Computed values

When Ge on the Te site in wurtzite magnesium telluride (1 in every 18 substituted) is calculated with mTASK, the net μ_spin per cell is 1.978 μB and the maximum local spin moment is 0.669 μB.
When CoNiCuAl2 (space group P3m1) is calculated with PET-OMat-S (machine-learned potential), the V/N is 13 A^3/atom.
We ran r2SCAN on Lu on the Y site (next to 6 S) in monoclinic Y₆Se₂S₃ (space group C2/m, #12) (1 in every 18 substituted) and found that its substitutional energy is 0.4 eV.
When monoclinic Ta₂S₅ (space group C2/c, #15) is calculated with LC-ωPBE, the calculated energy gap is 5.4 eV.
We ran r2SCAN on the (100) facet of monoclinic TiTa₅ (space group P2₁/m, #11) (10.7 Å slab) and found that its surface energy σ is 2.9 J/m^2.
We ran PBEsol on the (110) facet of cubic CaYPt₂ (space group Fm3̄m, #225) (12.1 Å slab) and found that its E_vac − EF is 3.1 eV.
When a neutral missing Fe atom (site 6 of 6) in orthorhombic MnFe₁₄Ge (space group Cmmm, #65) (32-site supercell, all Δμ = 0 relative to the elemental phases) is calculated with SOGGA (remark: doubtful: it includes the strain energy of another functional's geometry), the ΔEf is 2.5 eV.
When the (010) facet of orthorhombic Sr₂CeO₄ (distrontium cerate) (space group Pbam, #55) (5.1 Å slab) is calculated with HSE06, the average distance from each atom to its closest neighbor is 2.243 Å, the vertical distance between the film's topmost and bottommost nuclei is 3.631 Å and the smallest interatomic separation is 2.148 Å.
When orthorhombic V₁₃Cr₃ (space group Amm2, #38) is calculated with LDA, the electronic DOS in a window of about ±0.4 eV centered on the Fermi energy is 1.393 states/eV per atom.
We ran SevenNet-0 (machine-learned potential) on LaPdAs (space group Cmcm) and found that its bulk elastic modulus is 88 GPa.
When the (010) facet of monoclinic ordered Sc₂S₀.₅Te₂.₅ (space group C2/m, #12) (7.8 Å slab) is calculated with MS-B86bl, the IP is 4.7 eV.
When Zr substituting for Mo in 2H-MoSe2 (space group P63/mmc) (1 in 8) is calculated with HSE06+D3(BJ), the calculated widest gap in the density of states around EF is 0.791 eV and the calculated electronic gap between occupied and empty levels is 0.000 eV. In experiments on undoped MoSe2 (2H, P63/mmc), the band gap is 1.1 eV (bulk, indirect).
When the (010) surface of V3S4 (space group C2/m) (4.8 Å film) is calculated with PBEsol+DMFT (remark: not the ground state), the largest long-lived d-shell local moment in the paramagnetic state is 2.302 μB and the instantaneous d-shell moment (maximum over sites) is 2.632 μB.
We ran SevenNet-0 (machine-learned potential) on P on the N site (site 3 of 5) in triclinic Hf₃Nb₄C₂N₅ (space group P1, #1) (1 in every 10 substituted) and found that its substitutional energy is 2.6 eV.
We ran r2SCAN on the (100) surface of NiAl2 (space group I4/mmm) (6.0 Å film) and found that its E_vac − EF is 4.5 eV.
When a neutral Cu interstitial in CsKZn2As2 (space group P-3m1) (24-atom cell, from the pure elements) is calculated with PET-OMAD-S+D3(BJ) (machine-learned potential), the ΔEf is 1.6 eV.
We ran r2SCAN on a neutral missing Ba atom (site 1 of 2) in trigonal Ba₃YHf₂O₉ (space group P3̄m1, #164) (30 atoms per supercell) and found that its average outward displacement of the defect's nearest neighbors is 0.065 Å and its largest displacement of a host atom is 0.131 Å.
When a neutral missing Cu atom in tetragonal AgCu₂ (space group I4/mmm, #139) (27 atoms per supercell) is calculated with r2SCAN, the average outward displacement of the defect's nearest neighbors is -0.027 Å and the largest displacement of a host atom is 0.120 Å.
When triclinic ordered In₀.₅Al₀.₅Se (space group P1̄, #2) is calculated with PET-MAD-S 1.6 (machine-learned potential), the heat of formation is -0.8 eV/atom.
When the (112̄0) facet of rhombohedral InSbO₃ (space group R3m, #160) (5.9 Å slab) is calculated with LDA (remark: doubtful: the cells may differ in a second way, such as a distortion that only some of them made, so their differences needn't come from the stated change), the IP is 6.9 eV.
When monoclinic ordered Sn₀.₁₂₅Si₀.₈₇₅ (space group P2₁/m, #11) is calculated with optB88-vdW, the electronic DOS in a window of about ±0.4 eV centered on the Fermi energy is 0.125 states/eV per atom.
When the (112̄0) facet of trigonal W₂RuIr₄Cu (space group P3m1, #156) (5.5 Å slab) is calculated with BLYP (remark: doubtful: it includes the strain energy of another functional's geometry), the surface energy σ is 2.5 J/m^2.
We ran PBEsol on tetragonal ordered Cd₀.₅Zn₀.₅PbAs₂ (space group I4̄, #82) and found that its heat of formation is 0.0 eV/atom.
When monoclinic ordered Hf₀.₅Ti₀.₅ZrSeO₅ (space group Cm, #8) is calculated with EV93, the calculated energy gap is 0.5 eV.
We ran HSE06 on the (11-20) surface of Ti2V2CN3 (space group R-3m) (5.9 Å film) and found that its calculated energy gap is 0.0 eV.
We ran PBE0 on Zr3TiNi4Ge4 (space group P-43m) and found that its speed of sound (shear waves, polycrystal) is 3.570 km s⁻¹ and its elastic-constant Debye temperature TD is 467.0 K.
When tetragonal Pd₄Ni (space group I4/mmm, #139) is calculated with MEAM (force field), the C44 is 76.78 GPa, the Poisson's ratio (Hill) is 0.368, the longitudinal sound velocity vl (polycrystalline) is 4.825 km s⁻¹, the speed of sound (shear waves, polycrystal) is 2.205 km s⁻¹ and the elastic-constant Debye temperature TD is 306.5 K.
When SrZnSbF (space group P4/nmm) is calculated with LDA, the calculated electronic gap between occupied and empty levels is 0.000 eV.
When the (100) facet of tetragonal Pb₃Sn₂SSe₄ (space group I4/mmm, #139) (4.2 Å slab) is calculated with optPBE-vdW, the electron affinity (EA) is 3.6 eV.
We ran rev-vdW-DF2 on the (010) facet of orthorhombic ScMoB₂ (space group Amm2, #38) (8.1 Å slab) and found that its electronic DOS in a window of about ±0.2 eV centered on the Fermi energy is 0.665 states/eV per atom.
We ran HISS on the (110) facet of tetragonal MnO₂ (manganese dioxide) (space group I4/m, #87) (13.7 Å slab) (remark: not the ground state) and found that its IP is 9.3 eV.
We ran PET-OMat-S (machine-learned potential) on a neutral missing Cl atom (site 2 of 2) in monoclinic Cs₄HCl₂Br (space group P2/m, #10) (32-site supercell, all Δμ = 0 relative to the elemental phases) and found that its ΔEf is 4.2 eV.